DFT (r2SCAN) run on amorphous mixed oxide of indium, gallium and zinc in the atomic proportions 1:1:2, O atom (bonded to 1 In and 2 Zn; 3.01 Å from the defect) at interstitial H (charge -1; as H on metal; nearest metals Zn at 1.6 Å, Ga at 1.7 Å, Ga at 3.5 Å, In at 3.5 Å and In at 3.6 Å) (remark: not checked against measurements; a learned potential made the glass; usually not the lowest form at this charge; without the cell's charged background, about 0.2 eV higher per unit of positive charge; with the core hole its sign may differ) finished: initial-state ΔBE(O 1s) vs. the O mean in the defect-free film = -0.76 eV, initial-state ΔBE(O 1s) vs. the same atom without the defect = -0.16 eV
DFT (r2SCAN) run on amorphous mixed oxide of indium, gallium and zinc in the atomic proportions 3:1:1, O atom (bonded to 2 In and 1 Zn; 3.98 Å from the defect) at an O vacancy with one H 2.2 Å away (charge -1; as H on metal; the missing O was bonded to 2 In and 1 Zn; the metals nearest to the vacant site are In at 1.6 Å, Zn at 1.7 Å, In at 2.4 Å, Ga at 3.3 Å and In at 3.5 Å) (remark: not checked against measurements; a learned potential made the glass; it may ionize in a larger cell; metals trap two of the electrons, and in HSE06 such forms are almost never as stable as charge +1; without the cell's charged background, about 0.2 eV higher per unit of positive charge; with the core hole its sign may differ) finished: initial-state ΔBE(O 1s) vs. the O mean in the defect-free film = -0.52 eV, initial-state ΔBE(O 1s) vs. the same atom without the defect = -0.09 eV
DFT (r2SCAN) run on amorphous In-Ga-Zn oxide (In:Ga:Zn = 1:4:1), O atom (bonded to 2 In and 2 Ga; 3.51 Å from the defect) at interstitial H (charge +1; as a hydroxyl; nearest metals Zn at 2.4 Å, In at 2.7 Å, In at 2.8 Å, Zn at 2.9 Å and Ga at 3.2 Å) (remark: not checked against measurements; a learned potential made the glass; without the cell's charged background, about 0.2 eV higher per unit of positive charge; with the core hole its sign may differ) finished: initial-state ΔBE(O 1s) vs. the O mean in the defect-free film = -0.11 eV, initial-state ΔBE(O 1s) vs. the same atom without the defect = 0.17 eV
DFT (r2SCAN) run on amorphous In-Ga oxide (In:Ga = 1:1), O atom (bonded to 1 In and 2 Ga; 3.07 Å from the defect) at interstitial H (charge -1; as H on metal; nearest metals In at 1.7 Å, Ga at 2.7 Å, In at 2.8 Å, Ga at 2.8 Å and Ga at 3.4 Å) (remark: not checked against measurements; a learned potential made the glass; usually not the lowest form at this charge; without the cell's charged background, about 0.2 eV higher per unit of positive charge; with the core hole its sign may differ) finished: initial-state ΔBE(O 1s) vs. the O mean in the defect-free film = 0.50 eV, initial-state ΔBE(O 1s) vs. the same atom without the defect = 0.00 eV
DFT (r2SCAN) run on a-In-Zn-O (cation ratio In:Zn = 5:1), O atom (bonded to 4 In; to 3 In without the defect; 2.77 Å from the defect) at an O vacancy holding one H (charge +1; as H on metal; the missing O was bonded to 3 In; nearest metals In at 2.0 Å, In at 2.0 Å, In at 2.2 Å, Zn at 3.3 Å and In at 3.6 Å) (remark: not checked against measurements; a learned potential made the glass; without the cell's charged background, about 0.2 eV higher per unit of positive charge; with the core hole its sign may differ) finished: initial-state ΔBE(O 1s) vs. the O mean in the defect-free film = 0.45 eV, initial-state ΔBE(O 1s) vs. the same atom without the defect = 0.31 eV
DFT (r2SCAN) run on amorphous mixed oxide of indium, gallium and zinc in the atomic proportions 2:1:1, O atom (bonded to 2 In, 1 Ga and 1 Zn; 2.97 Å from the defect) at an O vacancy with one H 3.4 Å away (charge -1; as H on metal; the missing O was bonded to 3 In and 1 Zn; the metals nearest to the vacant site are Ga at 1.6 Å, In at 1.7 Å, In at 2.4 Å, Zn at 3.0 Å and In at 3.6 Å) (remark: not checked against measurements; a learned potential made the glass; metals trap two of the electrons, and in HSE06 such forms are almost never as stable as charge +1; without the cell's charged background, about 0.2 eV higher per unit of positive charge; with the core hole its sign may differ) finished: initial-state ΔBE(O 1s) vs. the O mean in the defect-free film = 0.28 eV, initial-state ΔBE(O 1s) vs. the same atom without the defect = -0.11 eV
DFT (r2SCAN) run on a-In-Ga-O (cation ratio In:Ga = 1:5), O atom (bonded to 3 Ga; 2.70 Å from the defect) at an O vacancy with one H 3.0 Å away (charge -1; as H on metal; the missing O was bonded to 3 Ga; the metals nearest to the vacant site are Ga at 1.4 Å, Ga at 1.7 Å, Ga at 2.2 Å, Ga at 3.5 Å and Ga at 3.5 Å) (remark: not checked against measurements; a learned potential made the glass; metals trap two of the electrons, and in HSE06 such forms are almost never as stable as charge +1; includes a lasting rearrangement of the glass; without the cell's charged background, about 0.2 eV higher per unit of positive charge; with the core hole its sign may differ) finished: initial-state ΔBE(O 1s) vs. the O mean in the defect-free film = 0.60 eV, initial-state ΔBE(O 1s) vs. the same atom without the defect = -0.06 eV
DFT (r2SCAN) run on a-In-Zn-O (cation ratio In:Zn = 1:2), O atom (bonded to 4 In; 2.95 Å from the defect) at an O vacancy (charge +2; the missing O was bonded to 2 In and 2 Zn; nearest metals Zn at 1.7 Å, In at 2.2 Å, In at 2.3 Å, Zn at 2.9 Å and Zn at 3.2 Å) (remark: not checked against measurements; a learned potential made the glass; without the cell's charged background, about 0.2 eV higher per unit of positive charge; with the core hole its sign may differ) finished: initial-state ΔBE(O 1s) vs. the O mean in the defect-free film = -0.05 eV, initial-state ΔBE(O 1s) vs. the same atom without the defect = 0.04 eV
DFT (r2SCAN) run on amorphous Ga-Zn oxide (Ga:Zn = 2:1), O atom (bonded to 3 Ga; 3.63 Å from the defect) at interstitial H (charge +1; as a hydroxyl; nearest metals Ga at 2.4 Å, Ga at 2.5 Å, Zn at 2.5 Å, Ga at 2.6 Å and Ga at 3.4 Å) (remark: not checked against measurements; a learned potential made the glass; includes a lasting rearrangement of the glass; without the cell's charged background, about 0.2 eV higher per unit of positive charge; with the core hole its sign may differ) finished: initial-state ΔBE(O 1s) vs. the O mean in the defect-free film = 0.54 eV, initial-state ΔBE(O 1s) vs. the same atom without the defect = 0.00 eV
DFT (r2SCAN) run on a-In-Zn-O (cation ratio In:Zn = 1:5), O atom (bonded to 1 In and 2 Zn; 3.64 Å from the defect) at interstitial H (charge -1; as a hydroxyl; nearest metals Zn at 2.4 Å, Zn at 2.5 Å, Zn at 2.7 Å, Zn at 2.8 Å and In at 2.8 Å) (remark: not checked against measurements; a learned potential made the glass; it may ionize in a larger cell; metals trap two of the electrons, and in HSE06 such forms are almost never as stable as charge +1; includes a lasting rearrangement of the glass; without the cell's charged background, about 0.2 eV higher per unit of positive charge; with the core hole its sign may differ) finished: initial-state ΔBE(O 1s) vs. the O mean in the defect-free film = -0.06 eV, initial-state ΔBE(O 1s) vs. the same atom without the defect = 0.05 eV
DFT (r2SCAN) run on amorphous Ga2O3, O atom (neighbours Ga at 1.90 Å (which has 4 O), Ga at 1.94 Å (4 O), Ga at 1.98 Å (5 O); 1.47 Å from the defect) at an O vacancy (charge +2; the missing O was bonded to 4 Ga; nearest metals Ga at 2.1 Å, Ga at 2.1 Å, Ga at 2.3 Å, Ga at 2.4 Å and Ga at 3.1 Å) (remark: not checked against measurements; a learned potential made the glass; without the cell's charged background, about 0.2 eV higher per unit of positive charge; with the core hole its sign may differ) finished: initial-state ΔBE(O 1s) vs. the O mean in the defect-free film = 0.83 eV, initial-state ΔBE(O 1s) vs. the same atom without the defect = 1.14 eV
DFT (r2SCAN) run on amorphous mixed oxide of indium, gallium and zinc in the atomic proportions 2:3:1, O atom (bonded to 1 In and 2 Ga; 3.55 Å from the defect) at interstitial H (charge -1; as H on metal; nearest metals Ga at 1.7 Å, In at 2.2 Å, Ga at 2.8 Å, Zn at 2.9 Å and In at 3.0 Å) (remark: not checked against measurements; a learned potential made the glass; usually not the lowest form at this charge; includes a lasting rearrangement of the glass; without the cell's charged background, about 0.2 eV higher per unit of positive charge; with the core hole its sign may differ) finished: initial-state ΔBE(O 1s) vs. the O mean in the defect-free film = -0.23 eV, initial-state ΔBE(O 1s) vs. the same atom without the defect = -0.21 eV
DFT (r2SCAN) run on amorphous mixed oxide of indium, gallium and zinc in the atomic proportions 1:1:4, O atom (bonded to 1 In and 3 Zn; 3.95 Å from the defect) at interstitial H (charge +1; as a hydroxyl; nearest metals Zn at 2.3 Å, Ga at 2.6 Å, Ga at 2.7 Å, In at 2.9 Å and Zn at 2.9 Å) (remark: not checked against measurements; a learned potential made the glass; without the cell's charged background, about 0.2 eV higher per unit of positive charge; with the core hole its sign may differ) finished: initial-state ΔBE(O 1s) vs. the O mean in the defect-free film = 0.25 eV, initial-state ΔBE(O 1s) vs. the same atom without the defect = -0.03 eV
DFT (r2SCAN) run on amorphous mixed oxide of indium, gallium and zinc in the atomic proportions 5:1:6, O atom (bonded to 1 In, 1 Ga and 2 Zn; to 1 In, 1 Ga and 1 Zn without the defect; 3.66 Å from the defect) at an O vacancy holding one H (charge +1; as H on metal; the missing O was bonded to 2 In and 2 Zn; nearest metals Zn at 2.0 Å, In at 2.1 Å, In at 2.1 Å, Ga at 3.7 Å and Ga at 3.7 Å) (remark: not checked against measurements; a learned potential made the glass; includes a lasting rearrangement of the glass; without the cell's charged background, about 0.2 eV higher per unit of positive charge; with the core hole its sign may differ) finished: initial-state ΔBE(O 1s) vs. the O mean in the defect-free film = 0.12 eV, initial-state ΔBE(O 1s) vs. the same atom without the defect = 0.25 eV
DFT (r2SCAN) run on amorphous mixed oxide of indium, gallium and zinc in the atomic proportions 10:1:1, O atom (bonded to 3 In and 1 Zn; 3.07 Å from the defect) at an O vacancy holding one H (charge +1; as H on metal; the missing O was bonded to 1 In, 1 Ga and 1 Zn; nearest metals Ga at 1.8 Å, Zn at 2.0 Å, In at 2.2 Å, In at 3.3 Å and In at 3.7 Å) (remark: not checked against measurements; a learned potential made the glass; the structure isn't a minimum in HSE06; without the cell's charged background, about 0.2 eV higher per unit of positive charge; with the core hole its sign may differ) finished: initial-state ΔBE(O 1s) vs. the O mean in the defect-free film = 0.36 eV, initial-state ΔBE(O 1s) vs. the same atom without the defect = 0.02 eV
DFT (r2SCAN) run on amorphous mixed oxide of indium, gallium and zinc in the atomic proportions 3:1:2, O atom (bonded to 1 In and 2 Ga; 2.69 Å from the defect) at an O vacancy holding one H (charge -1; as H on metal; the missing O was bonded to 1 In and 2 Zn; nearest metals Zn at 1.8 Å, In at 1.9 Å, Zn at 1.9 Å, In at 3.1 Å and Ga at 3.5 Å) (remark: not checked against measurements; a learned potential made the glass; it may ionize in a larger cell; metals trap two of the electrons, and in HSE06 such forms are almost never as stable as charge +1; without the cell's charged background, about 0.2 eV higher per unit of positive charge; with the core hole its sign may differ) finished: initial-state ΔBE(O 1s) vs. the O mean in the defect-free film = -0.06 eV, initial-state ΔBE(O 1s) vs. the same atom without the defect = -0.21 eV
DFT (r2SCAN) run on amorphous In-Ga oxide (In:Ga = 2:1), O atom (bonded to 2 In and 2 Ga; 3.57 Å from the defect) at an O vacancy holding one H (charge +1; as H on metal; the missing O was bonded to 2 In and 2 Ga; nearest metals Ga at 2.0 Å, In at 2.0 Å, In at 2.2 Å, Ga at 2.5 Å and Ga at 3.7 Å) (remark: not checked against measurements; a learned potential made the glass; without the cell's charged background, about 0.2 eV higher per unit of positive charge; with the core hole its sign may differ) finished: initial-state ΔBE(O 1s) vs. the O mean in the defect-free film = 0.42 eV, initial-state ΔBE(O 1s) vs. the same atom without the defect = -0.19 eV
DFT (r2SCAN) run on amorphous mixed oxide of indium, gallium and zinc in the atomic proportions 1:3:2, O atom (bonded to 2 In and 1 Ga; 3.39 Å from the defect) at an O vacancy (charge +2; the missing O was bonded to 1 In, 1 Ga and 2 Zn; nearest metals Ga at 2.0 Å, Zn at 2.1 Å, Zn at 2.5 Å, In at 2.7 Å and Ga at 3.5 Å) (remark: not checked against measurements; a learned potential made the glass; includes a lasting rearrangement of the glass; without the cell's charged background, about 0.2 eV higher per unit of positive charge; with the core hole its sign may differ) finished: initial-state ΔBE(O 1s) vs. the O mean in the defect-free film = -0.13 eV, initial-state ΔBE(O 1s) vs. the same atom without the defect = 0.42 eV
DFT (r2SCAN) run on a-In-Zn-O (cation ratio In:Zn = 1:3), O atom (bonded to 1 In and 3 Zn; 2.81 Å from the defect) at an O vacancy with one H 3.0 Å away (charge -1; as H on metal; the missing O was bonded to 1 In and 3 Zn; the metals nearest to the vacant site are Zn at 1.4 Å, Zn at 1.5 Å, In at 2.1 Å, Zn at 2.5 Å and Zn at 3.2 Å) (remark: not checked against measurements; a learned potential made the glass; it may ionize in a larger cell; metals trap two of the electrons, and in HSE06 such forms are almost never as stable as charge +1; without the cell's charged background, about 0.2 eV higher per unit of positive charge; with the core hole its sign may differ) finished: initial-state ΔBE(O 1s) vs. the O mean in the defect-free film = 0.18 eV, initial-state ΔBE(O 1s) vs. the same atom without the defect = 0.04 eV
DFT (r2SCAN) run on a-Ga-Zn-O (cation ratio Ga:Zn = 1:5), O atom (neighbours Zn at 1.92 Å (which has 4 O), Zn at 1.96 Å (4 O), Zn at 1.96 Å (4 O), Zn at 2.00 Å (4 O)), sample 7, generated by quenching, no defect introduced (remark: not checked against measurements; a learned potential made the glass) finished: initial-state ΔBE(O 1s) vs. the O mean in the defect-free film = 0.12 eV
DFT (r2SCAN) run on amorphous InGaZnO4, O atom (bonded to 2 Ga and 1 Zn; 2.87 Å from the defect) at interstitial H (charge -1; as H on metal; nearest metals In at 1.8 Å, In at 2.2 Å, Zn at 2.4 Å, Ga at 3.1 Å and Ga at 3.3 Å) (remark: not checked against measurements; a learned potential made the glass; usually not the lowest form at this charge; includes a lasting rearrangement of the glass; without the cell's charged background, about 0.2 eV higher per unit of positive charge; with the core hole its sign may differ) finished: initial-state ΔBE(O 1s) vs. the O mean in the defect-free film = 0.49 eV, initial-state ΔBE(O 1s) vs. the same atom without the defect = 0.21 eV
DFT (r2SCAN) run on amorphous mixed oxide of indium, gallium and zinc in the atomic proportions 1:3:6, O atom (bonded to 1 In, 1 Ga and 2 Zn; to 1 Ga and 2 Zn without the defect; 3.29 Å from the defect) at interstitial H (charge +1; as a hydroxyl; nearest metals Ga at 2.2 Å, Zn at 2.3 Å, Zn at 2.3 Å, Zn at 2.7 Å and Zn at 2.8 Å) (remark: not checked against measurements; a learned potential made the glass; includes a lasting rearrangement of the glass; without the cell's charged background, about 0.2 eV higher per unit of positive charge; with the core hole its sign may differ) finished: initial-state ΔBE(O 1s) vs. the O mean in the defect-free film = 0.43 eV, initial-state ΔBE(O 1s) vs. the same atom without the defect = 0.78 eV
DFT (r2SCAN) run on amorphous In-Ga-Zn oxide (In:Ga:Zn = 4:1:1), O atom (bonded to 1 In, 2 Ga and 1 Zn; 3.97 Å from the defect) at interstitial H (charge +1; as a hydroxyl; nearest metals In at 2.5 Å, Zn at 2.5 Å, In at 2.6 Å, In at 2.8 Å and In at 3.0 Å) (remark: not checked against measurements; a learned potential made the glass; without the cell's charged background, about 0.2 eV higher per unit of positive charge; with the core hole its sign may differ) finished: initial-state ΔBE(O 1s) vs. the O mean in the defect-free film = 0.07 eV, initial-state ΔBE(O 1s) vs. the same atom without the defect = 0.11 eV
DFT (r2SCAN) run on amorphous mixed oxide of indium, gallium and zinc in the atomic proportions 2:1:2, O atom (bonded to 1 In, 1 Ga and 1 Zn; 3.01 Å from the defect) at interstitial H (charge -1; as a hydroxyl; nearest metals Ga at 2.3 Å, Ga at 2.5 Å, Ga at 2.6 Å, Zn at 2.6 Å and In at 2.6 Å) (remark: not checked against measurements; a learned potential made the glass; metals trap two of the electrons, and in HSE06 such forms are almost never as stable as charge +1; includes a lasting rearrangement of the glass; without the cell's charged background, about 0.2 eV higher per unit of positive charge; with the core hole its sign may differ) finished: initial-state ΔBE(O 1s) vs. the O mean in the defect-free film = -0.49 eV, initial-state ΔBE(O 1s) vs. the same atom without the defect = -0.22 eV
DFT (r2SCAN) run on a-In-Ga-O (cation ratio In:Ga = 1:2), O atom (bonded to 2 In and 2 Ga; 3.14 Å from the defect) at an O vacancy (charge +2; the missing O was bonded to 2 In and 2 Ga; nearest metals Ga at 2.3 Å, In at 2.4 Å, Ga at 2.4 Å, In at 2.4 Å and Ga at 3.3 Å) (remark: not checked against measurements; a learned potential made the glass; without the cell's charged background, about 0.2 eV higher per unit of positive charge; with the core hole its sign may differ) finished: initial-state ΔBE(O 1s) vs. the O mean in the defect-free film = 0.64 eV, initial-state ΔBE(O 1s) vs. the same atom without the defect = 0.00 eV
DFT (r2SCAN) run on amorphous mixed oxide of indium, gallium and zinc in the atomic proportions 5:1:3, O atom (bonded to 1 In, 1 Ga and 2 Zn; 3.05 Å from the defect) at interstitial H (charge +1; as a hydroxyl; nearest metals Ga at 2.3 Å, In at 2.5 Å, Ga at 2.8 Å, In at 2.9 Å and Zn at 3.0 Å) (remark: not checked against measurements; a learned potential made the glass; includes a lasting rearrangement of the glass; without the cell's charged background, about 0.2 eV higher per unit of positive charge; with the core hole its sign may differ) finished: initial-state ΔBE(O 1s) vs. the O mean in the defect-free film = 0.32 eV, initial-state ΔBE(O 1s) vs. the same atom without the defect = 0.27 eV
DFT (r2SCAN) run on a-In-Zn-O (cation ratio In:Zn = 2:1), O atom (neighbours Zn at 1.87 Å (which has 4 O), Zn at 1.90 Å (4 O), Zn at 1.92 Å (4 O); 3.44 Å from the defect) at an O vacancy holding one H (charge -1; as H on metal; the missing O was bonded to 3 In; nearest metals In at 1.8 Å, In at 2.0 Å, In at 3.0 Å, In at 3.5 Å and Zn at 3.5 Å) (remark: not checked against measurements; a learned potential made the glass; it may ionize in a larger cell; metals trap two of the electrons, and in HSE06 such forms are almost never as stable as charge +1; includes a lasting rearrangement of the glass; without the cell's charged background, about 0.2 eV higher per unit of positive charge; with the core hole its sign may differ) finished: initial-state ΔBE(O 1s) vs. the O mean in the defect-free film = -0.68 eV, initial-state ΔBE(O 1s) vs. the same atom without the defect = -1.12 eV
DFT (r2SCAN) run on a-Ga-Zn-O (cation ratio Ga:Zn = 5:1), O atom (bonded to 2 Ga; to 3 Ga without the defect; 3.03 Å from the defect) at interstitial H (charge +1; as a hydroxyl; nearest metals Ga at 2.4 Å, Ga at 2.5 Å, Ga at 2.9 Å, Ga at 3.0 Å and Ga at 3.0 Å) (remark: not checked against measurements; a learned potential made the glass; without the cell's charged background, about 0.2 eV higher per unit of positive charge; with the core hole its sign may differ) finished: initial-state ΔBE(O 1s) vs. the O mean in the defect-free film = -0.83 eV, initial-state ΔBE(O 1s) vs. the same atom without the defect = -0.78 eV
DFT (r2SCAN) run on amorphous In-Ga oxide (In:Ga = 3:1), O atom (bonded to 4 In; 3.15 Å from the defect) at an O vacancy holding two H (charge +2; as one H on metal and a hydroxyl; the missing O was bonded to 3 In and 1 Ga; nearest metals In at 2.1 Å, Ga at 2.2 Å, In at 2.2 Å, In at 2.5 Å and In at 3.4 Å) (remark: not checked against measurements; a learned potential made the glass; without the cell's charged background, about 0.2 eV higher per unit of positive charge; with the core hole its sign may differ) finished: initial-state ΔBE(O 1s) vs. the O mean in the defect-free film = -0.24 eV, initial-state ΔBE(O 1s) vs. the same atom without the defect = 0.10 eV
DFT (r2SCAN) run on a-Ga-Zn-O (cation ratio Ga:Zn = 1:2), O atom (bonded to 3 Ga; 3.73 Å from the defect) at interstitial H (charge +1; as a hydroxyl; nearest metals Ga at 2.5 Å, Zn at 2.5 Å, Zn at 2.8 Å, Ga at 3.0 Å and Zn at 3.3 Å) (remark: not checked against measurements; a learned potential made the glass; includes a lasting rearrangement of the glass; without the cell's charged background, about 0.2 eV higher per unit of positive charge; with the core hole its sign may differ) finished: initial-state ΔBE(O 1s) vs. the O mean in the defect-free film = 0.70 eV, initial-state ΔBE(O 1s) vs. the same atom without the defect = -0.10 eV
DFT (r2SCAN) run on a-Ga-Zn-O (cation ratio Ga:Zn = 1:1), O atom (bonded to 1 Ga and 2 Zn; 3.25 Å from the defect) at an O vacancy (charge +2; the missing O was bonded to 3 Ga; nearest metals Ga at 1.8 Å, Ga at 1.8 Å, Ga at 2.3 Å, Zn at 3.3 Å and Zn at 3.4 Å) (remark: not checked against measurements; a learned potential made the glass; includes a lasting rearrangement of the glass; without the cell's charged background, about 0.2 eV higher per unit of positive charge; with the core hole its sign may differ) finished: initial-state ΔBE(O 1s) vs. the O mean in the defect-free film = -0.29 eV, initial-state ΔBE(O 1s) vs. the same atom without the defect = 0.08 eV
DFT (r2SCAN) run on amorphous mixed oxide of indium, gallium and zinc in the atomic proportions 1:2:1, O atom (bonded to 1 In, 2 Ga and 1 Zn; 2.91 Å from the defect) at an O vacancy holding one H (charge -1; as H on metal; the missing O was bonded to 1 In and 2 Ga; nearest metals Ga at 1.9 Å, In at 2.0 Å, Ga at 2.5 Å, Zn at 2.7 Å and In at 3.1 Å) (remark: not checked against measurements; a learned potential made the glass; metals trap two of the electrons, and in HSE06 such forms are almost never as stable as charge +1; includes a lasting rearrangement of the glass; without the cell's charged background, about 0.2 eV higher per unit of positive charge; with the core hole its sign may differ) finished: initial-state ΔBE(O 1s) vs. the O mean in the defect-free film = 0.43 eV, initial-state ΔBE(O 1s) vs. the same atom without the defect = -0.10 eV